AuPt (space group P$\bar{6}$m2) was studied in DFT-PBEsol, where its ρ equals 20.41 g cm⁻³, its mean nearest-neighbor separation equals 2.781 Å, its lattice parameter along the a axis equals 2.781 Å, its unit-cell parameter c equals 4.762 Å and its d$_{min}$(Au–any atom) equals 2.781 Å.